{"formula": "bare β-Si3N4 (10-10) surface", "case": "reacted AlMe2Cl (split into CH3Al (on N), CH3 (on Si) and Cl (on Si)), θ = 0.76 nm⁻²", "xc": "r2SCAN on r2SCAN+rVV10 geometries", "remark": "other products may be lower", "ΔE_vac (adsorbate-covered minus adsorbate-free surface) [eV]": -0.49}
{"formula": "Au grown pseudomorphically on monolayer MoS2", "xc": "r2SCAN+rVV10", "remark": "this method missed its lab check on wetting", "differential formation energy per atom of monolayer 1, unstrained bulk metal reference (wetting if negative) [eV]": 1.20, "ΔE per atom for adding monolayer 2 from unstrained bulk metal [eV]": 0.11, "ΔE per atom for adding monolayer 3 from unstrained bulk metal [eV]": -0.06, "surface energy change Δγ at 1 ML, with the film metal referenced to its bulk [J m⁻²]": 2.20, "cohesive energy per atom of the first monolayer on the substrate, including film–substrate bonding, vs. free atoms (positive = bound) [eV]": 2.62}
{"formula": "am-InGaZnO4", "case": "O atom (bonded to 2 In, 1 Ga and 1 Zn at 2.04 to 2.25 Å), no defects, quench #7", "xc": "DFT (r2SCAN)", "remark": "such values missed their lab check; a learned potential made the glass", "¹⁷O quadrupolar coupling constant C_Q [MHz]": -2.44, "quadrupole asymmetry parameter η": 0.43}
{"formula": "elementary step cyclo[C(CHCH3)CHCHCHCH]* → cyclo[C(CHCH2)CHCHCHCH]* + H* on the Ru(10-11) surface", "xc": "harmonic transition-state theory on rev-vdW-DF2", "remark": "this method missed its lab check on barriers", "log10 k_fwd (s⁻¹) at 200 °C": 10.7, "log10 k_fwd (s⁻¹) at 300 °C": 11.1, "log10 k_fwd (s⁻¹) at 400 °C": 11.4, "log10 of the reverse rate constant in s⁻¹ at 300 °C, per site at unit coverages": 6.4, "log10 of the reaction probability per gas-surface collision at 300 °C": 0.0}
{"formula": "gaseous Rh(OH)2", "case": "name: dihydroxorhodium", "xc": "ωB97M-V//ωB97X-D3(BJ)", "remark": "not checked against measurements", "ionization energy without geometry relaxation [eV]": 9.39, "EA_v [eV]": 1.70, "EA_adiab [eV]": 1.94, "vertical detachment energy (VDE) of the anion [eV]": 2.14}
{"formula": "pristine W(110)", "case": "Cl atom (bonded to Si, and to W of the surface) of intact adsorbed SiMe3Cl, θ = 0.88 nm⁻²", "xc": "r2SCAN on r2SCAN+rVV10 geometries", "remark": "at best metastable, as a reacted form is lower", "Bader effective charge of chlorine in the ground state [e]": -0.78, "QTAIM charge of Cl in the presence of the core hole, including the hole's charge [e]": -0.15, "Bader electron gain ΔN of the adsorbate in response to core ionization (overestimates the transferred charge)": 0.36}
{"formula": "e + HfCl3(O2CH) → Cl + HfCl2(O2CH)+ + 2e (dissociative ionization, gas phase)", "xc": "r2SCAN-D4//ωB97X-D3(BJ)", "remark": "not checked against measurements", "thermochemical threshold at 0 K [eV]": 11.87}
{"formula": "gaseous CrI3", "case": "name: chromium triiodide", "xc": "ωB97M-V//ωB97X-D3(BJ)", "remark": "not checked against measurements; probably a little low, as the bonds to iodine come out too short", "EA_v [eV]": 3.78}
{"formula": "polar Pca2₁ phase of Hf0.5Zr0.5O2 with 6.25 cat.% Al and compensating vacancies on 1.56% of O sites", "case": "(001) thin film, in-plane biaxial strain -1%, one Hf15Zr15Al2O63 quasirandom supercell, homogeneous ferroelectric switching along the Pbcm path in which O²⁻ penetrates the cation planes", "xc": "HSE06 on r2SCAN+rVV10 geometries", "calculated VBM–CBM gap (at the transition state) [eV]": 4.9}
{"formula": "calcium and tantalum co-doped ZrO2, antipolar orthorhombic phase (Pbca), at 3.12% and 6.25% of cation sites, respectively", "case": "zero stress, one Zr29Ta2CaO64 special quasirandom structure (SQS)", "xc": "DFT (LDA)", "remark": "not checked against measurements", "calculated VBM–CBM gap (counting any defect levels) [eV]": 3.6}
{"formula": "tetragonal (P42/nmc) ZrO2 with Al on 12.5% of the cation sites and compensating vacancies on 3.12% of the O sites, with the dopants filling adjacent cation planes in turn, normal to the polar phase's a axis", "case": "Zr28Al4O62 supercell, zero stress", "xc": "DFT-PBEsol", "remark": "the same calculation in r2SCAN+rVV10 missed its lab check", "mean static relative permittivity at constant strain": 36.5, "lowest principal static dielectric constant at constant strain": 19.9, "intermediate principal static κ at fixed strain": 40.7, "maximum principal static dielectric constant, strain-clamped": 48.8}
{"formula": "reaction Cu(hfac)(cod)* → Cu(CF3C(O)CC(CF3)O)(cod)* + H* on Cu(111)", "case": "cod: 1,5-cyclooctadiene, hfac: hexafluoroacetylacetonate", "xc": "RPBE//rev-vdW-DF2", "remark": "only an estimate, as no saddle converged; the reactant is unbound in this method, so this means little", "forward barrier E_a,fwd, referenced to the adsorbed reactant [eV]": 2.05}
{"formula": "PSG with a 1:8 P:Si atomic ratio (modeled as Si32P4O74)", "case": "reaction P-O + H2 → P-H + H-O of one molecule with one P-O bond, for cleavage of one typical 1.57 Å bond between the P under attack (bound to 4 O) and the departing O (bound to 1 P and 1 Si, bond angle 153°)", "xc": "r2SCAN+rVV10", "remark": "the glass is a bond-switching model", "calculated zone-center band gap of the bare supercell before adding the molecule [eV]": 5.85, "calculated reactant-state energy gap of the cell at the Gamma point (molecule alongside) [eV]": 5.90, "calculated supercell band gap at Γ in the product state [eV]": 5.95}
{"formula": "Ti(NH3)I(ads) → Ti(NH2)I(ads) + H(ads) on TiN(100) with mixed N/Ti termination", "xc": "optB88-vdW//rev-vdW-DF2", "remark": "the same calculation in rev-vdW-DF2 missed its lab check", "forward barrier E_a,fwd, referenced to the adsorbed reactant [eV]": 0.47}
{"formula": "Hf_Ga + H near the interface of amorphous Al2O3 on amorphous InGaZnO4", "case": "distance from interface 1 into the amorphous InGaZnO4: 3.8 Å", "xc": "DFT (r2SCAN)", "remark": "one site in one model; includes a wider rearrangement of the stack; not checked against measurements", "binding energy of H relative to interstitial H at 4.7 Å into the amorphous InGaZnO4, positive for bound, E_F at the a-InGaZnO4 VBM [eV]": -0.18, "hydrogen binding energy with respect to interstitial H 4.7 Å into amorphous InGaZnO4 (positive = bound), Fermi level in the middle of the amorphous InGaZnO4 band gap [eV]": -0.18, "binding energy relative to interstitial H 4.7 Å into amorphous InGaZnO4, bound positive, Fermi level at the amorphous InGaZnO4 conduction band edge [eV]": -0.18}
{"formula": "the gas-phase dissociative ionization e⁻ + NBr2 → NBr⁺ + Br + 2 e⁻", "xc": "ωB97M-V//ωB97X-D3(BJ)", "remark": "not checked against measurements", "thermochemical threshold at 0 K [eV]": 11.96}
{"formula": "LiF(100)", "case": "reaction Li* + F* + CH4(g) → Li(CH3)* + HF(g) at a top Li atom (originally bonded to 5 F), 1.18 nm² cell", "xc": "ωB97M-V//r2SCAN+rVV10", "remark": "not checked against measurements", "ΔE of ligand uptake [eV]": 3.57}
{"formula": "product complex of the vapor-phase ligand redistribution MoOCl4 + AlI3 → MoOCl3I + AlClI2", "case": "spin-zero state", "xc": "ωB97X-D3(BJ)", "ΔS with respect to the free reactants at 298 K and 1 bar [J/(mol K)]": -172.7, "length of the additional Cl-Al bond between the two reactants [Å]": 2.26, "Cl–Al Mayer BO (additional inter-reactant bond)": 0.66, "Hirshfeld charge of the first reactant fragment [e]": 0.07}
{"formula": "α-cristobalite SiO2(101) with 4.9 single silanols per nm²", "case": "reaction O-SiMe2(NMe2)* + H2O2 → O-SiMe(NMe2)(OMe)* + H2O (oxidant's insertion; following O-H* + SiMe2(NMe2)2 → O-SiMe2(NMe2)* + HNMe2; the grafted Si is bonded to one O of the surface), 1.63 nm² cell", "xc": "transition-state theory on ωB97M-V//r2SCAN+rVV10", "remark": "not checked against measurements; a structure isn't fully relaxed", "log10 of the rate constant in s⁻¹ from the adsorbed state at 300 °C": -9.9, "log10 of the rate constant in s⁻¹ from the adsorbed state at 400 °C": -6.5}
{"formula": "zinc-blende GeSi", "sg": "F-43m", "case": "B on Si's site, ordered model, charge -1, no free-carrier scattering", "xc": "PBEsol (partly with r2SCAN force constants) + T-matrix and Boltzmann transport", "remark": "the same calculation in r2SCAN missed its lab check on dopants that give free carriers; the real, disordered material conducts heat much less well", "phonon thermal conductivity at 300 K and a defect density of 1 × 10¹⁷ cm⁻³ [W m⁻¹ K⁻¹]": 109, "lattice thermal conductivity (LTC) with 1 × 10^18 defects/cm^3 at T = 300 K [W m⁻¹ K⁻¹]": 108, "phononic thermal conductivity at 300 K with 1 × 10¹⁹ defects per cubic centimetre [W m⁻¹ K⁻¹]": 105, "k_ph (300 K, defect conc. 1e20 cm⁻³) [W m⁻¹ K⁻¹]": 86.5, "lattice thermal conductivity (LTC) with 1 × 10^21 defects/cm^3 at T = 300 K [W m⁻¹ K⁻¹]": 49.3}
{"formula": "bare Ge(100) p(2×2) surface with tilted dimers", "case": "surface Ge atom (bonded to 3 Ge, and to Mo of the adsorbate; 0.5 Å below the adsorbate-free surface's top heavy atom; one of 2 alike) beside reacted Mo(CO)6 (split into C5MoO5 (on Ge) and CO (on Ge)), θ = 0.78 nm⁻²", "xc": "PBEsol ΔSCF on r2SCAN+rVV10 geometries", "remark": "its lab check passed, but had no case like this; a 3p hole stands in for the 3d one; other products may be lower", "germanium 3d5/2 ionisation energy referred to the adsorbate-free surface's vacuum level after calibration against a single measured line [eV]": 33.64, "XPS chemical shift of Ge 3d5/2 from the substrate component [eV]": -0.19}
{"formula": "wurtzite AlN with Zn on 12.5% of the cation sites and Ti on 12.5% of the cation sites", "case": "stress-free, one quasi-random Al36Zn6Ti6N48 cell", "xc": "DFT (r2SCAN)", "remark": "the same calculation in r2SCAN+rVV10 missed its lab check", "ε_∞,⊥": 4.97, "electronic dielectric constant along [0001]": 5.34}
{"formula": "(111)-oriented CdF2 surface", "case": "reaction Cd(hfac)* + F* → Cd vacancy + CdF(hfac)(g) at a top Cd atom (originally bonded to 7 F), simulation cell with a 1.50 nm² cross-section parallel to the surface", "xc": "ωB97M-V//r2SCAN+rVV10", "remark": "not checked against measurements", "energy to desorb the etch product [eV]": 4.31}
{"formula": "a-InGaZnO (In:Ga:Zn = 10:1:1)", "case": "In atom (bonded to 5 O; to 4 O without the defect; 3.53 Å from the defect) at interstitial H (charge -1; as H on metal; nearest metals In at 1.8 Å, In at 1.8 Å, In at 3.2 Å, In at 3.3 Å and In at 3.5 Å)", "xc": "DFT (r2SCAN)", "remark": "such values missed their lab check, which had only other elements; a learned potential made the glass; usually not the lowest form at this charge; includes a lasting rearrangement of the glass", "¹¹⁵In quadrupolar coupling constant C_Q [MHz]": 127, "quadrupole asymmetry parameter η": 0.49}
{"formula": "CH2CHOH adsorbed on Ir(111)", "xc": "detailed balance with unit sticking on optB88-vdW//rev-vdW-DF2", "remark": "the same calculation in rev-vdW-DF2 missed its lab check on binding energies", "lg(k_des/s⁻¹) at T = 200 °C": 3.3, "lg(k_des/s⁻¹) at T = 300 °C": 6.0, "lg(k_des/s⁻¹) at T = 400 °C": 7.8}
{"formula": "pristine Mo(110)", "case": "O atom (bonded to H and C, and to 2 Mo of the surface) of intact adsorbed hexafluoroacetylacetone (enol), θ = 0.89 nm⁻²", "xc": "PBEsol ΔSCF on r2SCAN+rVV10 geometries", "remark": "not checked against measurements", "core-level O 1s binding-energy shift (relative to O bonded to H and C in gaseous Hhfac, after adding the adsorbate-free surface's work function) [eV]": -1.74}
{"formula": "(2×1)-reconstructed Si(100) surface with each dimer atom capped by one Cl", "case": "C atom (in CH3AlCl; bonded to 3 H and Al) of reacted AlMe2Cl (split into CH3AlCl2 (with Cl from the slab, with no bond to the surface) and CH3 (on Si)), θ = 0.85 nm⁻²", "xc": "r2SCAN on r2SCAN+rVV10 geometries", "remark": "other products may be lower", "Bader effective charge of carbon in the ground state [e]": -0.74, "QTAIM charge of C in the presence of the core hole, including the hole's charge [e]": -1.40, "Bader electron gain ΔN of the adsorbate in response to core ionization (overestimates the transferred charge)": 0.15}
{"formula": "β-Ga2O3 (C2/m) with La on 4.17% of the Ga sites (1.6×10²¹ cm⁻³)", "case": "periodic array of neutral dopants, site beside 6 O, at the undoped r2SCAN lattice, site symmetry m", "xc": "DFT (r2SCAN)", "remark": "not checked against measurements", "lattice strain along a if the cell were freed [%]": 0.928, "lattice strain along b if the cell were freed [%]": 1.382, "lattice strain normal to a and b if the cell were freed [%]": 0.638, "linear lattice strain per unit dopant concentration [Å3]": 6.20, "calculated lattice-strain component of ΔE_g upon doping [eV]": -0.234}
{"formula": "gas-phase reaction Si3H8 + H2O → SiH2(SiH3)(OH) + SiH4", "xc": "r2SCAN-D4//PBE0-D3(BJ)", "remark": "not checked against measurements", "reaction enthalpy at 298 K [kJ mol⁻¹]": -66.7}
{"formula": "monoclinic (P21/c) HfO2 with Sr on 3.12% of the cation sites and compensating vacancies on 1.56% of the O sites", "case": "clamped to the polar phase's (001) plane at +1% biaxial strain, in its own lowest orientation, one quasi-random Hf31SrO63 cell", "xc": "DFT-PBEsol", "remark": "not checked against measurements", "total energy relative to the ferroelectric orthorhombic (Pca2_1) film [meV per formula unit]": -45.4}
{"formula": "monoclinic HfO2(010) between TiN(001) electrodes with 7.5 more O per nm²", "case": "Ti atom (bonded to 3 O at 1.99 to 2.10 Å and 3 N at 2.10 to 2.21 Å; 4.0 Å from the defect's centre; 0.4 Å outside the electrode's outer plane) at Al on N's site (in the electrode's outer plane) in a stack", "xc": "r2SCAN ΔSCF", "remark": "atoms' shifts narrowly missed their lab check; one small model of the interface; includes a wider rearrangement of the stack; atoms move off their sites", "XPS binding energy of Ti 2p3/2 with respect to the Fermi level, calibrated to a single experimental line [eV]": 456.29, "Ti 2p core-electron binding energy (CEBE) minus its mean inside the electrode without the defect [eV]": 1.14}
{"formula": "single Sc atom on freestanding pristine monolayer 1H-NbS2", "xc": "rev-vdW-DF2", "remark": "the same calculation in r2SCAN+rVV10 missed its lab check", "binding energy at the global-minimum site with respect to the free atom, positive if bound [eV]": 6.89, "saddle-point energy for permeation relative to the free atom [eV]": -3.12, "energy change on moving one Sc atom from the bulk to its most stable site [eV]": -2.77, "relative energy of the pass-through transition state (zero: Sc atom in its bulk) [eV]": 1.00}